DFT results

- monoclinic BiTeSe$_{3}$ (P2$_{1}$/m): r²SCAN+rVV10 net moment 0.00 μB/atom
- orthorhombic PtCeSi$_{2}$ (Cmcm), (001) facet: DFT-r2SCAN work function 3.92 eV